DFT results

* tetragonal Mn4Ca4P4CN3 (I4mm): LDA (remark: doubtful: it includes the strain energy of another functional's geometry) formation energy -0.92 eV/atom
* tetragonal Na2TeCl4Br2 (I4/mmm): vdW-DF-cx formation energy -1.19 eV/atom
* monoclinic ordered CdSn0.5Ge0.5P1.5As0.5 (Pc): MACE-MPA-0 (machine-learned potential) formation energy -0.07 eV/atom
* rhombohedral Sn2GaNiO6 (R3): r²SCAN formation energy -1.61 eV/atom
* cubic Co3Ru5 (Im-3m): HSE (remark: doubtful: it includes the strain energy of another functional's geometry) formation energy 0.04 eV/atom
* orthorhombic ordered Cu2ZnSi0.5Ge0.5O2Te2 (Amm2): r²SCAN formation energy -0.58 eV/atom
* orthorhombic Al2CoLu (Cmcm): r2SCAN-L (remark: doubtful: it includes the strain energy of another functional's geometry) formation energy -0.54 eV/atom
* cubic Au7Ge (Fm-3m): rMS-RPBEl formation energy 0.03 eV/atom
* trigonal Ge9C7 (P3m1): PET-OMAD-S (machine-learned potential) (remark: doubtful: it includes the strain energy of another functional's geometry) formation energy 0.71 eV/atom
* Hf4Ir (Ibam): GGA-PBEsol formation energy -0.27 eV/atom
* orthorhombic CuCdCa2O4 (Cmmm): LDA formation energy -2.06 eV/atom
* hexagonal Ni5Lu (P6/mmm): GGA-PBEsol formation energy -0.32 eV/atom
* orthorhombic aluminum vanadate (AlVO4) (Cmcm): LDA (remark: doubtful: it includes the strain energy of another functional's geometry) formation energy -2.99 eV/atom
* NbCuCo (P63/mmc): r2SCAN+rVV10 formation energy 0.04 eV/atom
* Mn2Pt3Ni3 (Cm): HSE (remark: not the ground state) formation energy -0.27 eV/atom
* Mg3La3Pt2Ni (P-62m): PET-OMat-S (machine-learned potential) formation energy -0.70 eV/atom